We ran r2SCAN on Ti6RuZn5 in Cmmm and found that its interband contribution to ε2 at 0.5 eV is 49, its interband contribution to ε2 at 0.75 eV is 42, its interband contribution to ε2 at 1 eV is 38, its interband contribution to ε2 at 1.25 eV is 33, its interband contribution to ε2 at 1.5 eV is 36 and its interband contribution to ε2 at 2 eV is 24.
We ran r2SCAN on RbSrPO4 (rubidium strontium phosphate) in Pnma and found that its mh* along b is 3.1 m0, its hole effective mass along the a axis is 4.9 m0 and its hole effective mass along [001] is 5.5 m0.